First-principles data

La8Sc7GaO24 (P-1), (201) surface
functional: r²SCAN
IP: 6.00 eV